Simulation summary

r2SCAN on r2SCAN+rVV10 geometries predicts that a surface Hf atom (bonded to 6 O, and to O of the adsorbate; 1.5 Å below the adsorbate-free surface's top heavy atom; one of 2 alike) beside intact adsorbed Hf(OtBu)4 on (-111)-oriented monoclinic HfO$_{2}$ after surface hydroxylation (2.3 × 10¹⁴ terminal and 2.3 × 10¹⁴ bridging OH groups/cm²) (surface coverage 0.57 nm⁻²) has a ground-state partial charge on Hf from Bader analysis of 2.67 e, a q$_{Bader}$(Hf) with the core hole (hole charge included) of 2.82 e and a CLS_max − CLS_min for Hf 4f7/2 over like atoms (initial state) of 0.25 eV.